First-principles data

We ran r2SCAN meta-GGA on a neutral zinc interstitial (Zn<sub>i</sub>) in La<sub>2</sub>PdZn<sub>4</sub>Ga<sub>3</sub> (space group P-4m2) (30-atom cell) and found that its max. displacement of host atoms is 2.654 Å.
We ran r2SCAN meta-GGA on a neutral O interstitial in RuPd7 (space group Fm-3m) (32-atom cell) and found that its max. displacement of host atoms is 0.457 Å.